DFT results

We ran DFT (r2SCAN) on antiperovskite CNi₃Zn(100) and found that its r2SCAN molecular adsorption energy of H₂ is -0.68 eV. We ran DFT (r2SCAN) on CInRh₃(100) (Pm3̄m) and found that its r2SCAN molecular adsorption energy of H₂ is -0.66 eV. We ran DFT (r2SCAN) on the (103) surface of HoNi2P2 (I4/mmm) and found that its r2SCAN molecular adsorption energy of H₂ is -0.19 eV. When Cu₄Ge₄Nd₃(011) (Immm) is calculated with DFT (r2SCAN), the r2SCAN molecular adsorption energy of H₂ is -0.18 eV.